Relaxed structures from a DFT study of ZrCp(NMe2)3 adsorbed on bare monoclinic HfO2(001)

They can include metastable forms and reference structures, such as a clean host or a free molecule. Learned potentials proposed many of the starting structures, and made any amorphous part.

A slab (C11H23Hf32N3O64Zr), relaxed in r2SCAN+rVV10 with the first 24 atoms held:
134
Lattice="10.179 0 0 0 10.3684 0 0 0 34" pbc="T T F"
O 4.043 3.686 5
O 9.132 3.686 5
O 4.043 8.87 5
O 9.132 8.87 5
O 1.29 1.035 5.263
O 6.38 1.035 5.263
O 1.29 6.219 5.263
O 6.38 6.219 5.263
Hf 2.806 4.949 5.895
Hf 7.896 4.949 5.895
Hf 2.806 10.133 5.895
Hf 7.896 10.133 5.895
Hf 0.106 2.399 6.099
Hf 5.196 2.399 6.099
Hf 0.106 7.583 6.099
Hf 5.196 7.583 6.099
O 1.55 3.67 6.667
O 6.64 3.67 6.667
O 1.55 8.854 6.667
O 6.64 8.854 6.667
O 3.633 1.3 6.998
O 8.723 1.3 6.998
O 3.633 6.484 6.998
O 8.723 6.484 6.998
O 3.928 3.975 7.587
O 9.014 3.957 7.589
O 3.927 9.144 7.604
O 9.015 9.153 7.581
O 0.871 1.604 7.994
O 5.963 1.593 8
O 0.873 6.782 7.97
O 5.962 6.785 7.983
Hf 2.468 2.813 8.463
Hf 7.549 2.822 8.478
Hf 2.469 7.979 8.475
Hf 7.559 7.991 8.468
Hf 4.754 0.221 8.832
Hf 9.833 0.233 8.813
Hf 4.729 5.439 8.815
Hf 9.849 5.408 8.805
O 1.226 4.146 9.305
O 6.307 4.194 9.294
O 6.301 9.319 9.34
O 1.261 9.389 9.267
O 3.184 1.305 9.735
O 8.269 1.302 9.726
O 3.162 6.454 9.681
O 8.302 6.49 9.706
O 3.577 3.842 10.184
O 8.64 3.826 10.202
O 3.634 9.039 10.241
O 8.7 9.048 10.153
O 0.503 6.19 10.588
O 0.416 0.971 10.694
O 5.52 0.989 10.674
O 5.578 6.262 10.664
Hf 7.125 4.949 11.096
Hf 2.067 4.982 11.097
Hf 2.058 10.152 11.089
Hf 7.17 10.168 11.116
Hf 9.496 7.598 11.407
Hf 9.335 2.325 11.517
Hf 4.261 2.363 11.464
Hf 4.484 7.685 11.566
O 5.814 3.636 11.928
O 1.017 8.655 11.851
O 0.674 3.701 11.968
O 6.048 8.87 12.154
O 7.766 1.287 12.34
O 8.008 6.436 12.301
O 2.998 6.467 12.296
O 2.689 1.305 12.355
O 3.084 3.928 12.844
O 8.578 8.997 12.82
O 8.182 3.872 12.867
O 3.296 9.13 13.017
O 0.26 6.649 13.184
O 5.097 1.513 13.319
O 10.126 1.551 13.393
O 5.354 6.811 13.413
Hf 1.758 7.869 13.734
Hf 1.441 2.849 13.758
Hf 6.629 2.761 13.764
Hf 7.128 7.815 13.795
Hf 9.227 5.293 13.91
Hf 4.07 5.387 13.949
Hf 3.708 0.462 14.169
Hf 9.092 0.017 14.355
O 0.694 9.309 14.557
O 5.473 4.11 14.665
O 0.382 4.137 14.794
O 8.038 6.423 14.934
O 2.772 6.497 14.898
H 4.896 8.458 14.921
O 7.626 1.547 14.992
O 2.608 1.811 14.983
O 7.333 9.328 15.092
C 4.515 8.771 15.895
H 3.483 8.4 15.957
N 4.576 10.233 16.071
H 0.985 1.021 16.276
H 9.818 2.175 16.359
N 9.263 0.133 16.562
H 7.305 3.729 16.561
H 7.462 7.65 16.724
H 5.076 8.242 16.667
Zr 6.977 0.422 16.799
C 0.03 1.239 16.761
H 9.319 8.414 16.892
H 2.632 10.103 16.929
H 4.845 2.811 16.957
H 0.692 9.217 17.041
C 3.625 0.126 17.178
C 9.803 9.321 17.246
C 7.018 3.021 17.322
H 3.516 1.189 17.368
C 5.714 2.531 17.534
C 7.128 7.745 17.749
H 0.248 1.389 17.826
H 6.281 7.056 17.896
N 6.762 9.113 18.101
H 3.952 9.977 18.086
C 7.869 2.438 18.275
H 9.654 9.396 18.33
H 8.92 2.632 18.385
H 7.932 7.372 18.402
C 5.761 1.666 18.658
H 4.919 1.175 19.109
C 7.095 1.602 19.105
C 6.295 9.022 19.479
H 5.497 8.269 19.564
H 7.468 1.03 19.939
H 5.905 9.954 19.868
H 7.103 8.686 20.148

A slab (C11H23Hf32N3O64Zr), relaxed in r2SCAN+rVV10 with the first 24 atoms held:
134
Lattice="10.179 0 0 0 10.3684 0 0 0 34" pbc="T T F"
O 4.043 3.686 5
O 9.132 3.686 5
O 4.043 8.87 5
O 9.132 8.87 5
O 1.29 1.035 5.263
O 6.38 1.035 5.263
O 1.29 6.219 5.263
O 6.38 6.219 5.263
Hf 2.806 4.949 5.895
Hf 7.896 4.949 5.895
Hf 2.806 10.133 5.895
Hf 7.896 10.133 5.895
Hf 0.106 2.399 6.099
Hf 5.196 2.399 6.099
Hf 0.106 7.583 6.099
Hf 5.196 7.583 6.099
O 1.55 3.67 6.667
O 6.64 3.67 6.667
O 1.55 8.854 6.667
O 6.64 8.854 6.667
O 3.633 1.3 6.998
O 8.723 1.3 6.998
O 3.633 6.484 6.998
O 8.723 6.484 6.998
O 3.932 3.961 7.599
O 9.02 3.974 7.567
O 9.011 9.139 7.591
O 3.928 9.162 7.59
O 0.873 1.602 7.974
O 5.96 1.6 7.989
O 0.865 6.796 8.001
O 5.964 6.776 8.001
Hf 2.47 2.805 8.472
Hf 7.567 2.806 8.456
Hf 2.471 7.992 8.462
Hf 7.548 8.002 8.481
Hf 9.855 0.22 8.801
Hf 4.725 0.256 8.82
Hf 4.764 5.398 8.839
Hf 9.826 5.419 8.816
O 1.273 4.232 9.247
O 6.308 4.13 9.335
O 1.234 9.33 9.298
O 6.303 9.376 9.289
O 3.171 1.29 9.699
O 8.304 1.304 9.703
O 3.191 6.489 9.737
O 8.256 6.485 9.753
O 8.711 3.857 10.109
O 3.631 3.861 10.223
O 3.579 9.031 10.191
O 8.635 9.004 10.209
O 0.501 0.985 10.581
O 5.565 1.058 10.689
O 0.402 6.149 10.711
O 5.532 6.162 10.685
Hf 7.188 4.948 11.125
Hf 2.059 4.974 11.085
Hf 7.113 10.112 11.095
Hf 2.06 10.153 11.101
Hf 9.479 2.397 11.376
Hf 4.444 2.493 11.546
Hf 4.28 7.541 11.46
Hf 9.317 7.505 11.532
O 1.006 3.451 11.789
O 5.831 8.798 11.927
O 0.672 8.864 11.948
O 6.01 3.666 12.115
O 7.994 1.22 12.296
O 2.966 1.284 12.314
O 7.789 6.402 12.426
O 2.694 6.505 12.356
O 8.521 3.808 12.709
O 8.176 9.027 12.906
O 3.068 9.136 12.872
O 3.248 3.972 12.968
O 0.231 1.462 13.157
O 5.068 6.736 13.315
O 10.097 6.789 13.402
O 5.293 1.691 13.467
Hf 7.114 2.596 13.741
Hf 1.694 2.722 13.703
Hf 1.442 8.048 13.755
Hf 6.584 7.963 13.822
Hf 9.212 0.11 13.919
Hf 3.999 0.272 13.982
Hf 3.682 5.647 14.146
Hf 8.995 5.27 14.264
O 0.523 4.106 14.439
O 5.408 9.343 14.65
O 0.439 9.385 14.775
O 8.018 1.241 14.936
O 2.747 1.445 14.934
O 7.325 4.121 14.987
O 2.47 6.868 14.976
O 7.429 6.704 15.107
H 4.542 3.338 15.404
H 2.953 4.122 15.667
C 4.013 4.043 16.052
N 4.679 5.342 16.128
H 9.122 7.68 16.297
N 9.374 5.568 16.448
H 0.627 7.136 16.435
H 1.196 4.966 16.641
H 6.002 8.229 16.55
Zr 7.049 5.314 16.84
C 9.778 6.955 16.766
H 6.005 2.192 16.911
H 0.046 3.671 16.927
H 3.83 3.542 17.002
H 4.224 7.213 17.019
C 0.223 4.732 17.076
H 8.586 2.576 17.226
H 2.948 6.026 17.197
C 4.031 6.158 17.196
H 7.454 8.994 17.209
C 6.6 8.337 17.449
C 6.445 2.873 17.625
C 7.824 3.08 17.798
H 9.757 7.119 17.849
N 7.022 7.066 17.999
H 0.292 4.941 18.151
H 4.42 5.899 18.183
H 5.977 8.886 18.172
C 5.763 3.694 18.548
H 4.699 3.753 18.704
C 7.994 4.032 18.835
H 8.931 4.386 19.229
C 6.716 4.402 19.297
C 7.565 7.333 19.319
H 8.241 8.2 19.286
H 8.136 6.496 19.714
H 6.772 7.584 20.042
H 6.494 5.107 20.08
